Calculated properties

Crystal	Symmetry	Theory	Shear modulus μ [GPa]	Elastic modulus [GPa]	observed
Cd3GaSbTe3	R3m	r2SCAN+rVV10	16	44	-
MnP-type NiSi	-	r2SCAN+rVV10	95	242	NiSi (Pnma): Young's modulus 132 GPa (average in polycrystalline thin film)
rhombohedral Ca3WO6	R-3	r2SCAN+U	53	138	-
triclinic Ba15WP48	P1	r2SCAN+rVV10	25	62	-